First-principles data

[r2SCAN] wurtzite indium nitride, interstitial chlorine atom (Cl_i): nearest-neighbour Cl–N distance, charge state +1 = 1.77 Å
[r2SCAN] YAl3N4 (Cm), interstitial chlorine atom (Cl_i), chemically ordered alloy (remark: this charge state isn't settled): nearest-neighbour Cl–N distance, charge state +1 = 1.72 Å, nearest-neighbour Cl–N distance, charge state 0 = 2.26 Å, nearest-neighbour Cl–Al distance, charge state -1 = 2.31 Å